Computed values

| Compound | Space group | Case | Functional | Remark | Result |
|---|---|---|---|---|---|
| CdH2O2 | P-3m1 | atomically thin sheet, 4 layers | optB88-vdW | - | CBM depth below vacuum 2.7 eV |
| NbMo | Pm-3m | (110) surface, 11.4 Å film | GGA-PBEsol | - | D(E) averaged from about 0.2 eV below to about 0.2 eV above EF 0.854 states/eV per atom |
| (001) NiCoAs2 surface | Pnnm | 3.6 Å film | GGA-PBE | - | D(E) averaged from about 0.4 eV below to about 0.4 eV above EF 0.617 states/eV per atom |
| (100) AlIn2As3 surface | I-4m2 | 10.5 Å film | LDA | doubtful: it includes the strain energy of another functional's geometry | γ_surf 0.7 J/m² |